amorphous InGaZnO4 quenched at 270 K/ps, O atom (bonded to 2 In and 2 Zn; 2.72 Å from the defect) at an O vacancy holding one H (charge +1; as H on metal; the missing O was bonded to 1 In and 2 Zn; nearest metals Zn at 1.8 Å, In at 2.2 Å, Zn at 2.3 Å, In at 2.8 Å and Ga at 3.1 Å) by LAK on r2SCAN geometries (remark: such values missed their lab check; a learned potential made the glass; includes a lasting rearrangement of the glass; the sign means little, as η is near 1) => oxygen-17 quadrupolar coupling C_Q -2.21 MHz